Computed values

At the RPBE on r²SCAN+rVV10 geometries level, a polar orthorhombic Hf0.5Zr0.5O2(111) thin film (space group Pca2_1) with iridium (111) top and bottom electrodes shorted together (6 cation planes thick, ordered alloy, fcc Ir strained to fit the film, abrupt single-domain model, polarization counted from cubic fluorite, with 1/2 F added for each outermost cation at its top interface, polarized toward the top interface) (remark: the same calculation in HSE06 missed its lab check) shows an E_C − E_F at the interface that the polarisation points away from of 1.97 eV, an n-type Schottky barrier with polarisation pointing towards the interface of 2.23 eV, a hole Schottky barrier height with polarization pointing away from the interface of 2.22 eV and a hole injection barrier at the electrode to which the polarization points of 1.96 eV.

According to HSE06 band edges on the r²SCAN+rVV10 line-up, the W/o-HfO2/W stack in short circuit ((001)-oriented Pca2_1 film, (110)-oriented metal) (8 cation planes thick, bcc W strained to fit the film, abrupt single-domain model, polarization counted from cubic fluorite, with 1/2 O removed and 1/2 N added for each outermost cation at its top interface, polarized away from the top interface) (remark: this method missed its lab check) has an E_C − E_F at the interface that the polarisation points away from of 2.22 eV, an n-type Schottky barrier with polarisation pointing towards the interface of 2.78 eV, a hole Schottky barrier height with polarization pointing away from the interface of 3.94 eV and a hole injection barrier at the electrode to which the polarization points of 3.39 eV.